First-principles data

MgMoF6 (P-31c), +1.6% biaxial strain in the (0001) plane by HSE12s -> calculated band gap E$_g$ 2.78 eV
La6CoSn2 (P-62m), +1.5% biaxial strain in the (0001) plane by PBEsol -> calculated band gap E$_g$ 0.00 eV
Ni3P2 (P-4m2) by optB88-vdW -> calculated band gap E$_g$ 0.00 eV
TlInAl2Po4 (P4/mcc) by HSE06 -> calculated band gap E$_g$ 0.28 eV
AgEuTeF (P4/nmm, #129), uniaxial [110] strain of +3% by HSE06 -> calculated band gap E$_g$ 1.88 eV
RbCsAg$_2$Te$_2$ (rubidium cesium silver telluride) (P-3m1, #164) by r2SCAN -> calculated band gap E$_g$ 0.92 eV
SnSHCl (R3m) by rev-vdW-DF2 (remark: doubtful: it relaxed to a cell whose proportions differ from the given one's by over 8%) -> calculated band gap E$_g$ 0.00 eV
HfZn$_2$SiO$_6$ (R3, #146) by HSE06 -> calculated band gap E$_g$ 5.35 eV
BaBiCuTe2Se (Cmc21) by r2SCAN -> calculated band gap E$_g$ 0.86 eV
Hf$_2$N$_2$Se (P6$_3$/mmc, #194), under biaxial strain of -1.6% in the (0001) plane by HSE06 -> calculated band gap E$_g$ 1.44 eV
RbMgCrCl$_6$ (rubidium magnesium chromium chloride) (P312, #149) by HLE16 -> calculated band gap E$_g$ 1.67 eV
stannite-type HgCu$_2$GeS$_4$, under biaxial strain of +2% in the (100) plane by HSE06 -> calculated band gap E$_g$ 1.13 eV [experiment: unstrained HgCu2GeS4 (high-temperature orthorhombic, Pmn21): band gap 1.6 eV]
WMn$_4$Al intermetallic (F-43m, #216) by HSE06 -> calculated band gap E$_g$ 0.00 eV
AuSn (R-3m) by PBEsol -> calculated band gap E$_g$ 0.00 eV [experiment: AuSn (B8_1, P63/mmc): band gap 0 eV (a metal, no gap)]
C$_9$H$_{11}$NO$_3$ (P1, #1) by r2SCAN+D3(BJ) -> calculated band gap E$_g$ 3.81 eV
Mo$_4$CrSi$_3$ (molybdenum chromium silicide) (I4/mcm, #140) by r2SCAN -> calculated band gap E$_g$ 0.00 eV
HfNi$_6$Ge$_6$ (hafnium nickel germanide) (P6/mmm, #191), under biaxial strain of -1.5% in the (0001) plane by HSE12s+SOC -> calculated band gap E$_g$ 0.00 eV
NbCu$_2$ intermetallic (Immm, #71) by PBEsol -> calculated band gap E$_g$ 0.00 eV
Hg$_2$Cd$_3$SSe$_4$ (R3m, #160), uniaxial [0001] strain of -1% by LDA -> calculated band gap E$_g$ 0.00 eV
CuAgS$_3$ (copper silver sulfide) (C2, #5) by PBEsol+DMFT -> calculated band gap E$_g$ 0.00 eV
borazine (BNH$_2$), P = 0.5 GPa by HSE06+D3(BJ) -> calculated band gap E$_g$ 6.26 eV
hexagonal WC (P-6m2, #187), uniaxial [1-100] strain of -1.2% by HSEsol -> calculated band gap E$_g$ 0.00 eV [experiment: unstrained WC (P-6m2): band gap 0 eV (a metal, no gap)]
TiIr$_2$ intermetallic (Cmmm, #65) by LDA -> calculated band gap E$_g$ 0.00 eV
SnSi$_3$O$_8$ (Immm, #71), uniaxial [100] strain of -2.25% by HSE06@PBE -> calculated band gap E$_g$ 5.96 eV